## Co5O8 (F-43m), (100) face
RPBE results
energy of adsorption of CH3 (GGA-RPBE): 0.68 eV